Calculated properties

r²SCAN+rVV10 predicts that a polar o-phase (Pca21) Hf0.5Zr0.5O2 (011) film with 8 layers of metal ions and vacuum on both sides (P ∥ c, alt. Hf/Zr planes, O swapped for NH on both sides, 3 per side per 37 Å²) (remark: not checked against measurements; it may have no barrier to the lower form; only metastable) has an average cation–NH bond length for 3-fold coordinated NH on the positive polar surface of 2.25 angstrom, an average QTAIM charge of NH with 3 cation neighbors at the surface with positive polarization charge of -1.22 e, an average cation–NH2 bond length for 2-fold coordinated NH2 on the positive polar surface of 2.38 angstrom, an average QTAIM charge of NH2 with 2 cation neighbors at the surface with positive polarization charge of -0.67 e, an average metal–oxygen bond distance for O bonded to 3 cations at the positively poled surface of 2.14 angstrom and a mean Bader charge q_B of μ_3-O at the surface on the positive side of the polarization of -1.34 e.

r²SCAN+rVV10 predicts that a freestanding (112)-oriented tetragonal ZrO2 (P42/nmc) thin film with a thickness of 8 cation layers (Miller indices referred to a 3.6 × 3.6 × 5.2 Å cell, NH substituted for O, 3 per 37 Å² surface cell on each side) (remark: not checked against measurements) has an average bond length of surface NH bridging 3 metal atoms of 2.28 angstrom, an average Bader charge of surface NH bonded to 3 cations of -1.22 e, an average bond length of surface NH2 bridging 2 metal atoms of 2.40 angstrom, an average Bader charge of surface NH2 bonded to 2 cations of -0.68 e, a mean d(M–O_3c) at the surface of 2.14 angstrom and a mean net Bader charge of surface O coordinated to 3 metal atoms of -1.34 e.

r²SCAN+rVV10 gives a polar o-phase (Pca21) HfO2 (110) film with 8 layers of metal ions and vacuum on both sides (polar c axis, 3 NH substituting for O per face in a 36 Å² surface cell) (remark: not checked against measurements) an average bond length of surface NH bridging 3 metal atoms of 2.19 angstrom, an average Bader charge of surface NH bonded to 3 cations of -1.20 e, a ⟨M–NH2⟩ bond length for surface NH2 on 1 metal center of 2.07 angstrom, an average Bader charge of surface NH2 bonded to 1 cation of -0.63 e, a mean d(M–O_3c) at the surface of 2.10 angstrom and a mean net Bader charge of surface O coordinated to 3 metal atoms of -1.33 e.